DFT results

Crystal	Symmetry	System	Method	Remark	Result
TiMnSn2O8	Immm	-	PET-OMat-S (machine-learned potential)	-	lowest zone-center optical phonon frequency (negative if imaginary) 94.12 cm-1
TiAlCo4	F-43m	-	r²SCAN	doubtful	lowest zone-center optical phonon frequency (negative if imaginary) 120.5 cm-1
Nb3Pd	Pm-3n	-	optPBE-vdW	-	lowest zone-center optical phonon frequency (negative if imaginary) 75.11 cm-1
SrLaCo	No. 63	-	r²SCAN	-	lowest zone-center optical phonon frequency (negative if imaginary) 14.41 cm-1
ordered Ba0.5Sr0.5Te	No. 166	uniaxially strained by +3% along [11-20], zero transverse strain	GGA-PBEsol	-	lowest zone-center optical phonon frequency (negative if imaginary) 73.31 cm-1; relative permittivity εr (electronic contribution, averaged over directions) 6.154; direction-averaged n(0) 2.481
Mg2CdZnTe4	Amm2	-	r²SCAN	-	lowest zone-center optical phonon frequency (negative if imaginary) 31.89 cm-1; relative permittivity εr (electronic contribution, averaged over directions) 6.177; direction-averaged n(0) 2.485
KNaTl2Si2	P4mm	-	GGA-PBEsol	-	lowest zone-center optical phonon frequency (negative if imaginary) 57.53 cm-1
YScInN3	Imm2	-	PET-OMat-S (machine-learned potential)	-	lowest zone-center optical phonon frequency (negative if imaginary) 116.1 cm-1
WNbCu3Al3	No. 99	-	GGA-PBEsol	-	lowest zone-center optical phonon frequency (negative if imaginary) 111.5 cm-1; phonon-limited basal-plane resistivity at 300 K 46.19 micro-ohm cm; c-axis resistivity due to electron-phonon scattering at 300 K 72.75 micro-ohm cm; λep 0.565; electron mean free path at 300 K 2.643 nm
Nb3SeS5	No. 146	-	rVV10	-	lowest zone-center optical phonon frequency (negative if imaginary) 92.60 cm-1
La3SnO	No. 221	biaxially strained by -1.6% in the (001) plane	GGA-PBEsol	-	lowest zone-center optical phonon frequency (negative if imaginary) 97.81 cm-1
Cd4SSe3	R3m	+2% biaxial strain in the (0001) plane	PET-OMat-S (machine-learned potential)	-	lowest zone-center optical phonon frequency (negative if imaginary) 29.31 cm-1
GeSi5	No. 44	-	r²SCAN	-	lowest zone-center optical phonon frequency (negative if imaginary) 125.2 cm-1; direction-averaged lattice contribution to the thermal conductivity at 300 K 64.33 W/m-K; direction-averaged lattice contribution to the thermal conductivity at 300 K with every element isotopically pure 71.32 W/m-K
CaAuZn2Si	I4mm	-1.2% uniaxial strain along [100]	PET-OMAD-S (machine-learned potential)	-	lowest zone-center optical phonon frequency (negative if imaginary) 93.25 cm-1
HfZrSi	No. 194	-	PET-OMat-S (machine-learned potential)	-	lowest zone-center optical phonon frequency (negative if imaginary) 63.51 cm-1
Cs2MoCl5	No. 123	-	r²SCAN	not the ground state	lowest zone-center optical phonon frequency (negative if imaginary) 42.83 cm-1